Computed values

Calculations on NbV$_{5}$C$_{3}$ (space group C2/m) with r2SCAN yield a states at the Fermi level of 0.65 per eV per atom. Calculations on CaPd6Bi4 (space group P-6m2) with r2SCAN yield a states at the Fermi level of 0.43 per eV per atom. With r2SCAN, we obtain for La$_{2}$Cu$_{2}$Si (space group C2/m) a states at the Fermi level of 0.70 per eV per atom. With r2SCAN, we obtain for RhAu$_{2}$Zn$_{2}$ (space group Cmmm) a states at the Fermi level of 0.23 per eV per atom. With r2SCAN, we obtain for Fe$_{2}$AlSi (space group P4/mmm) a states at the Fermi level of 0.65 per eV per atom. With r2SCAN, we obtain for Y$_{5}$Zn$_{4}$Ga (space group P4/mmm) a states at the Fermi level of 0.82 per eV per atom. Calculations on FePdAgAu (space group P4mm) with r2SCAN yield a states at the Fermi level of 0.54 per eV per atom. Calculations on LaMg$_{3}$Pd$_{2}$ (space group C2/m) with r2SCAN yield a states at the Fermi level of 0.48 per eV per atom.